Computed values

compound	space group	functional	result
Sr3Pt3Ga2	Pnma	r2SCAN meta-GGA	Pt–Ga nearest-neighbor distance 2.48 Å; Sr–Pt nearest-neighbor distance 3.02 Å
Ni5Si3	I4cm, tetragonal	r2SCAN meta-GGA	Ni–Si nearest-neighbor distance 2.28 Å
HgGaCl4	P-1, triclinic	r2SCAN+rVV10	Ga–Cl nearest-neighbor distance 2.16 Å; Hg–Cl nearest-neighbor distance 2.52 Å
NaPaN2	R-3m, rhombohedral	r2SCAN meta-GGA	Pa–N nearest-neighbor distance 2.31 Å; Na–N nearest-neighbor distance 2.72 Å
V12PdSn3	Pmmm, orthorhombic	r2SCAN meta-GGA	shortest V–V distance 2.34 Å; V–Pd nearest-neighbor distance 2.69 Å; V–Sn nearest-neighbor distance 2.75 Å
MgNi4Bi	F-43m, cubic	r2SCAN meta-GGA	shortest Ni–Ni distance 2.43 Å; Mg–Ni nearest-neighbor distance 2.87 Å; Ni–Bi nearest-neighbor distance 2.87 Å
Ti4Ru5Ge	P4/mmm	r2SCAN meta-GGA	Ru–Ge nearest-neighbor distance 2.61 Å; Ti–Ru nearest-neighbor distance 2.65 Å
La2Cu2As3O	P21/m, monoclinic	r2SCAN meta-GGA	La–O nearest-neighbor distance 2.37 Å; Cu–As nearest-neighbor distance 2.42 Å; shortest As–As distance 2.57 Å; La–As nearest-neighbor distance 3.09 Å
Ti6NbIr5	Immm, orthorhombic	r2SCAN meta-GGA	Ti–Ir nearest-neighbor distance 2.64 Å; Ti–Nb nearest-neighbor distance 2.68 Å
Tutton salt Rb2Ni(SeO4)2·6H2O	-	r2SCAN+U	H–O nearest-neighbor distance 0.98 Å; Se–O nearest-neighbor distance 1.64 Å; Ni–O nearest-neighbor distance 2.03 Å; Rb–O nearest-neighbor distance 2.88 Å
VCrMn3	Cmcm	r2SCAN meta-GGA	Cr–Mn nearest-neighbor distance 2.62 Å; V–Mn nearest-neighbor distance 2.63 Å
Cu2NiSe4	P-1, triclinic	r2SCAN meta-GGA	Cu–Se nearest-neighbor distance 2.38 Å; Ni–Se nearest-neighbor distance 2.44 Å